Computed values

Compound; Space group; System; Method; Remark; Result
Ni5Pt2Co; No. 139; -1.5% strain applied along the [001] axis; r²SCAN; -; net moment 0.76 μB per atom
CaC4O4; I41/amd; -; LAK; doubtful; hole mass (harmonic mean over directions) 3.139 m_e